Simulation summary

Q: What does LDA give for Hf2NiRh (space group P4/mmm) (remark: doubtful)?
A: The mean Fermi velocity ⟨vF⟩ is 4.207 10⁵ m/s.

Q: What does LDA (VWN) give for L12 YPt3 (space group Pm-3m) (remark: doubtful)?
A: The mean Fermi velocity ⟨vF⟩ is 3.981 10⁵ m/s.

Task: estimate the PBEsol result for LiNbPt₂ (space group P4/mmm) (remark: doubtful).
Answer: mean Fermi velocity ⟨vF⟩ 5.751 10⁵ m/s

Q: What does PBEsol give for CsDyO2 (space group R-3m) (on the lattice of RbDyO2)?
A: The mean Fermi velocity ⟨vF⟩ is 0.475 10⁵ m/s, the spin polarization near EF is -99.95 % and the max. atomic spin moment ms is 4.806 Bohr magnetons.

Q: What does GW (G0W0 from PBEsol) give for InTe (space group Pm3̄m)?
A: The mean Fermi velocity ⟨vF⟩ is 7.619 10⁵ m/s.

Task: estimate the rSCAN result for CdPd (space group Pm3̄m) (remark: doubtful).
Answer: mean Fermi velocity ⟨vF⟩ 8.371 10⁵ m/s

Task: estimate the r2SCAN+SOC result for PbTh (space group Pm3̄m) (remark: doubtful).
Answer: mean Fermi velocity ⟨vF⟩ 2.535 10⁵ m/s

Q: What does PBEsol give for α-CTa₂ (space group P3̄m1) ((112̄0) biaxial strain, ε = +1.5%) (remark: doubtful)?
A: The mean Fermi velocity ⟨vF⟩ is 3.855 10⁵ m/s.

Task: estimate the PBEsol result for FeRh (space group Pmma) (remark: not the ground state; doubtful).
Answer: mean Fermi velocity ⟨vF⟩ 2.391 10⁵ m/s

Task: estimate the r²SCAN result for CoCuPdPt (space group Pmmm) (remark: doubtful).
Answer: mean Fermi velocity ⟨vF⟩ 4.597 10⁵ m/s

Task: estimate the GW (G0W0 from PBE) result for MgIn3 (space group Pm-3m) (remark: doubtful).
Answer: mean Fermi velocity ⟨vF⟩ 12.02 10⁵ m/s

Q: What does SCAN give for PtRuW₂ (space group P4/mmm) (at the lattice parameters of W₂RuNi)?
A: The mean Fermi velocity ⟨vF⟩ is 7.584 10⁵ m/s.

Q: What does WC give for Hf2OsIn (space group P4/mmm) (on the lattice of Hf2FeIn) (remark: doubtful)?
A: The mean Fermi velocity ⟨vF⟩ is 2.895 10⁵ m/s.

Task: estimate the PBEsol result for WCoNi2 (space group I4/mmm).
Answer: mean Fermi velocity ⟨vF⟩ 2.679 10⁵ m/s, VRH shear modulus G 124.3 GPa, Young's modulus (Voigt–Reuss–Hill average) 325.8 GPa, c11 390.0 GPa, c12 259.7 GPa and c13 215.4 GPa

Task: estimate the HISS result for Pt₃W (space group R3̄m) (remark: doubtful).
Answer: mean Fermi velocity ⟨vF⟩ 7.505 10⁵ m/s

Task: estimate the MS1 result for PoZr (space group P6₃/mmc) (+1.5% [11̄00] uniaxial strain, lateral dimensions fixed) (remark: doubtful).
Answer: mean Fermi velocity ⟨vF⟩ 3.717 10⁵ m/s

Q: What does mBEEF give for AgGa₂Pd (space group P4/mmm) (remark: doubtful)?
A: The mean Fermi velocity ⟨vF⟩ is 9.571 10⁵ m/s.

Task: estimate the WC result for IrRu (space group P3̄m1) ((0001) biaxial strain, ε = -1%).
Answer: mean Fermi velocity ⟨vF⟩ 5.204 10⁵ m/s

Task: estimate the LDA result for ordered Sn₀.₅Si₀.₅C (space group Pmm2) (remark: doubtful).
Answer: mean Fermi velocity ⟨vF⟩ 6.095 10⁵ m/s

Task: estimate the HSE06 result for Au₃Pd (space group I4/mmm) (at the lattice parameters of Au₃Cu) (remark: doubtful).
Answer: mean Fermi velocity ⟨vF⟩ 12.10 10⁵ m/s

Task: estimate the BEEF-vdW result for MnFe2Si (space group Fm-3m).
Answer: mean Fermi velocity ⟨vF⟩ 1.294 10⁵ m/s, spin polarization near EF 97.98 %, VRH shear modulus G 68.92 GPa, Young's modulus (Voigt–Reuss–Hill average) 188.3 GPa, c11 251.9 GPa and c12 225.7 GPa

Task: estimate the TM result for Fe₃Ir (space group P4/mmm) ((001) in-plane biaxial strain of +3.6%, no out-of-plane cell relaxation) (remark: doubtful).
Answer: mean Fermi velocity ⟨vF⟩ 3.639 10⁵ m/s

Task: estimate the LDA result for Bi₃Sb (space group Im3̄m) (remark: doubtful).
Answer: mean Fermi velocity ⟨vF⟩ 10.32 10⁵ m/s

Task: estimate the r2SCAN-L result for L12 Pd₃V ((001) biaxial strain, ε = -0.5%) (remark: doubtful).
Answer: mean Fermi velocity ⟨vF⟩ 2.498 10⁵ m/s